formula	system	functional	remark	reaction energy of the ligand uptake step [eV]
fluorinated wurtzite ZnO(10-10), with 11.9 F per nm²	reaction Zn(OiPr)* + F* + iPrOH(g) → Zn(OiPr)2* + HF(g) at a top Zn atom (originally bonded to 4 F and 1 O), 1.34 nm² cell	rev-vdW-DF2//r²SCAN+rVV10	not checked against measurements; the surface is metastable, as it has a lower form	0.01